DFT results

MACE-MPA-0 (machine-learned potential) run on Nb2IrCo [R-3m] finished: highest zone-centre vibration of the computed cell = 168.6 cm⁻¹
PET-OMat-S (machine-learned potential) run on RuPd3Ir2Si3 [Ima2] finished: highest zone-centre vibration of the computed cell = 400.0 cm⁻¹, energy relative to the Amm2 order = 2.078 meV/atom
PET-OMAD-S (machine-learned potential) run on CsRbHgTe [P-43m, No. 215] finished: highest zone-centre vibration of the computed cell = 96.02 cm⁻¹, energy relative to the F-43m order = -5.547 meV/atom
PET-MAD-S 1.6 (machine-learned potential) run on TlInAl2Po4 [P4/mcc, No. 124] finished: highest zone-centre vibration of the computed cell = 325.6 cm⁻¹, energy relative to the I422 order = -1.574 meV/atom
SevenNet-0 (machine-learned potential) run on Re3Al5 [Cmmm] (remark: doubtful: it relaxed to a cell whose proportions differ from the given one's by over 8%) finished: highest zone-centre vibration of the computed cell = 385.2 cm⁻¹
CHGNet 0.3.0 (machine-learned potential) run on WHfO4 [P4/nbm] finished: highest zone-centre vibration of the computed cell = 635.8 cm⁻¹
SevenNet-0 (machine-learned potential) run on URh2Sn2 [I4/mmm, No. 139] (remark: not the ground state) finished: highest zone-centre vibration of the computed cell = 246.9 cm⁻¹
SevenNet-l3i5 (machine-learned potential) run on Co2FeSi [P42/mmc] finished: highest zone-centre vibration of the computed cell = 351.9 cm⁻¹, energy relative to the Fm-3m order = 96.89 meV/atom
PET-OMAD-S (machine-learned potential) run on LiTiPtGa [P-43m, No. 215] finished: highest zone-centre vibration of the computed cell = 480.1 cm⁻¹, energy relative to the F-43m order = 234.2 meV/atom
SevenNet-l3i5 (machine-learned potential) run on CuZnP2O7 [C2/c, No. 15] finished: highest zone-centre vibration of the computed cell = 1088 cm⁻¹, energy relative to the C2 order = -1.659 meV/atom
PET-OMat-S (machine-learned potential) run on Cs2RbTaS2Se2 [Cmm2, No. 35] finished: highest zone-centre vibration of the computed cell = 426.4 cm⁻¹, energy relative to the Fmm2 order = -7.655 meV/atom
MACE-MPA-0 (machine-learned potential) run on SnSiO4 [P4122] finished: highest zone-centre vibration of the computed cell = 1102 cm⁻¹, energy relative to the F-43m order = 13.82 meV/atom
MACE-MPA-0 (machine-learned potential) run on CaRuPb2O6 [R3], R3 order with 43% unlike pairs finished: highest zone-centre vibration of the computed cell = 621.4 cm⁻¹, energy relative to the R-3 order with 57% unlike pairs = 31.23 meV/atom
SevenNet-l3i5 (machine-learned potential) run on Cs2CdSnTeSe3 [Cmc21] finished: highest zone-centre vibration of the computed cell = 207.1 cm⁻¹, energy relative to the Cm order = -4.611 meV/atom
PET-OMAD-S (machine-learned potential) run on Ag2HgGeSe2Te2 [Ama2, No. 40] finished: highest zone-centre vibration of the computed cell = 227.4 cm⁻¹, energy relative to the Fmm2 order = 67.00 meV/atom
optB88-vdW run on NaHSe [C2/m, No. 12] finished: highest zone-centre vibration of the computed cell = 2252 cm⁻¹, energy relative to the P4/nmm structure = 42.80 meV/atom
optB88-vdW run on B1 ZnO finished: highest zone-centre vibration of the computed cell = 482.6 cm⁻¹
PET-MAD-S 1.6 (machine-learned potential) run on Ag2InAsS4 [Ama2, No. 40] finished: highest zone-centre vibration of the computed cell = 357.3 cm⁻¹
SevenNet-0 (machine-learned potential) run on HfMo2CrN4 [P-6m2], P-6m2 order with 14% unlike pairs finished: highest zone-centre vibration of the computed cell = 672.4 cm⁻¹, energy relative to the P3m1 order = -3.750 meV/atom
SevenNet-0 (machine-learned potential) run on InYO2 [Pmmm, No. 47] finished: highest zone-centre vibration of the computed cell = 501.4 cm⁻¹
PET-OMAD-S (machine-learned potential) run on ordered PbS0.25Se0.25Te0.5 [C2, No. 5] finished: highest zone-centre vibration of the computed cell = 167.1 cm⁻¹
MACE-MPA-0 (machine-learned potential) run on UPd2Pb2 [I4/mmm, No. 139] (remark: doubtful: it relaxed to a cell whose proportions differ from the given one's by over 8%) finished: highest zone-centre vibration of the computed cell = 154.5 cm⁻¹
PET-MAD-S 1.6 (machine-learned potential) run on ordered FrBr0.2Cl0.2I0.6 [P1, No. 1], P1 ordering, 40% unlike pairs finished: highest zone-centre vibration of the computed cell = 81.79 cm⁻¹, energy relative to the Cm order with 37% unlike pairs = 0.330 meV/atom
rigid-ion Morse (force field) run on Ba3ScAlO6 [Cmmm, No. 65] finished: highest zone-centre vibration of the computed cell = 732.8 cm⁻¹, energy relative to the Cmcm order = 1.824 meV/atom
PET-OMat-S (machine-learned potential) run on Cu2GeS3 [Cm], Cm order finished: highest zone-centre vibration of the computed cell = 333.1 cm⁻¹, energy relative to the Cc order = 74.19 meV/atom
PET-MAD-S 1.6 (machine-learned potential) run on NaAg3HfS4 [Imm2] finished: highest zone-centre vibration of the computed cell = 357.6 cm⁻¹, energy relative to the P-43m order = 37.30 meV/atom
PET-OMat-S (machine-learned potential) run on YSiGe [P-6m2, No. 187], P-6m2 ordering, 100% unlike pairs finished: highest zone-centre vibration of the computed cell = 272.9 cm⁻¹, energy relative to the P6/mmm order = 16.28 meV/atom
SevenNet-l3i5 (machine-learned potential) run on Sn2CrTe2F2 [P-4m2, No. 115] (remark: not the ground state) finished: highest zone-centre vibration of the computed cell = 208.5 cm⁻¹
PET-OMAD-S (machine-learned potential) run on La4ZnAg2Ga [R3m, No. 160], R3m ordering, 75% unlike pairs finished: highest zone-centre vibration of the computed cell = 127.4 cm⁻¹, energy relative to the R-3m order with 100% unlike pairs = -5.484 meV/atom
PET-OMAD-S+D3(BJ) (machine-learned potential) run on CsGeSbI6 [P-31m, No. 162] finished: highest zone-centre vibration of the computed cell = 184.5 cm⁻¹
MACE-MPA-0 (machine-learned potential) run on NaGaCl3Br [Cc, No. 9] (remark: doubtful: it relaxed to a cell whose proportions differ from the given one's by over 8%) finished: highest zone-centre vibration of the computed cell = 353.1 cm⁻¹, energy relative to the P1 order = -5.437 meV/atom